Simulation summary

H6NiO6Ra2 (space group P2_1/c) | r2SCAN+U | magnetic moment 0.00 μB/atom
La4Ag3Ga (space group P4/mmm) | DFT-r2SCAN | optical reflectivity R at 450 nm 48 % | optical reflectivity R at 550 nm 55 % | optical reflectivity R at 633 nm 56 % | optical reflectivity R at 650 nm 57 %
ordered Ba1.5Sr0.5Sn (space group Ibam) | DFT-r2SCAN | calculated lowest direct bandgap including spin-orbit interaction 0.14 eV
Tl3SrGa3I8 (space group R-3m) | r2SCAN+rVV10 | EFG tensor eigenvalue V_zz for Ga 0.177 ×10²¹ V/m² | EFG asymmetry (Ga) 0.37 | size of the Ga NMR quadrupolar coupling C_Q 0.733 MHz | Ga NQR frequency ν_NQR (highest line) 0.375 MHz